Task: estimate the GW (G0W0 from r²SCAN) result for BaC₂MgO₆ in R3̄m.
Answer: computed band gap 7.65 eV

Task: estimate the DFT-r2SCAN result for CoCuGa₂La in P4/nmm.
Answer: E_form -0.37 eV per atom

Q: What does DFT-r2SCAN give for CoMn₃Ta₂ in R3̄m?
A: The reflectivity at 450 nm is 56 %, the reflectivity at 550 nm is 59 %, the reflectivity at 633 nm is 61 % and the reflectivity at 650 nm is 61 %.

Task: estimate the DFT-r2SCAN result for Au₃GaMn in Cmcm.
Answer: Ga 4p electron count per atom (filled states) 2.7 and centre of gravity of the occupied Ga 4p states with respect to the Fermi energy -4.18 eV

Task: estimate the DFT-HSE06 result for Cs₃NdSm₂Te₆ in C2/m (remark: 4f levels left out).
Answer: computed band gap 1.87 eV

Q: What does DFT-r2SCAN give for SeSi₂TeZr₂ in P4mm?
A: The D(EF) with spin-orbit interaction is 0.15 per eV per atom.

Q: What does DFT-r2SCAN give for Ba6Rh2PtAg in R3?
A: The elastic stiffness C15 is 0.9 GPa.

Q: What does DFT-r2SCAN give for Ti2Ta5Nb5 in C2/m?
A: The shortest Nb–Nb distance is 2.80 Å, the minimum Ta–Nb interatomic distance is 2.82 Å and the minimum Ti–Nb interatomic distance is 2.82 Å.